[r²SCAN] MgY2Ga2 [P4/mbm], (100) surface, 3.7 Å film: work function = 3.06 eV
[vdW-DF2] Sc5Co4Pd [P4/mmm], (110) surface, 6.5 Å film: work function = 3.48 eV
[rVV10] SnSc2O2(100) surface [I4/mmm], t_film = 5.3 Å: work function = 3.76 eV
[r²SCAN] Sn2ZnNi4Y(11-20) surface [R-3m], t_film = 4.2 Å: work function = 4.30 eV
[HSE12s] Sn2V, slab cut parallel to the (0001) plane, ~7 Å thick, outermost Sn replaced by Ge (remark: doubtful: the run may have ended in a false, metastable or unconverged electronic or spin state): work function = 4.29 eV
[HSE06] AlAuTi, slab cut parallel to the (11-20) plane, ~11 Å thick, outermost Al replaced by In: work function = 4.50 eV
[r²SCAN] NiYLa2(110) surface [P4mm], t_film = 7.4 Å: work function = 2.73 eV
[r²SCAN] HfTiVSe6, neutral Se vacancy (next to 1 Hf and 2 Ti) in a sheet, 27-atom cell: work function = 5.61 eV
[PBEsol] HgI2, Al incorporated on the Hg sublattice (AlHg) in a sheet, 1/8 substitution (remark: doubtful): work function = 4.50 eV
[TASK] RhMg2Ca8, slab cut parallel to the (001) plane, thickness ≈ 13 Å, indices referred to the ordered cell, Ba substituted for the outermost Ca: work function = 2.16 eV
[PBEsol] BiIn2Te(010) surface [Cmcm], t_film = 8.9 Å: work function = 4.68 eV
[PBEsol] InZn2Sb2(11-20) surface [P-3m1], t_film = 8.6 Å: work function = 4.65 eV
[TM] Pt5Ti(100) surface [Cmmm], t_film = 9.7 Å: work function = 5.14 eV
[r²SCAN] ZnNiBe6(11-20) surface [R-3m], t_film = 5.5 Å: work function = 5.03 eV
[r²SCAN] ε-Ti2N(110) surface [P42/mnm], t_film = 13.9 Å: work function = 3.60 eV
[HSE06] Zn4Ag(001) surface [C2/m], t_film = 11.6 Å: work function = 4.06 eV
[PBEsol] AlCu2TeSe2(110) surface [Cmc21], t_film = 11.9 Å: work function = 5.24 eV
[MS0] Pt3TeS4Se, I substituting for S (site 1 of 2) in a sheet, 1 in 16 (remark: doubtful): work function = 4.20 eV
[rMS-RPBEl] IrTi3(110) surface [Fm-3m], t_film = 6.6 Å: work function = 4.05 eV
[HSEsol] Al3PdSr(100) surface [I4mm], t_film = 13.0 Å: work function = 3.86 eV
[BEEF-vdW] NiCo5Fe6, slab cut parallel to the (10-10) plane, parent-cubic {211} orientation, thickness of about 10 Å, with replacement of the outermost iron by molybdenum (remark: doubtful: the cells may differ in a second way, such as a distortion that only some of them made, so their differences needn't come from the stated change): work function = 4.43 eV
[LDA] Mo4V(100) surface [C2/m], t_film = 12.6 Å: work function = 4.40 eV
[HISS] In2Hf, slab cut parallel to the (010) plane, ~14 Å thick, outermost In replaced by Cd: work function = 4.22 eV
[HSE06] Ta2NbGa2 [P4/mbm], (100) surface, 13.7 Å film: work function = 4.33 eV